DFT results

[HSE06] W3Nb (space group Pmm2): calculated electronic band gap = 0.0 eV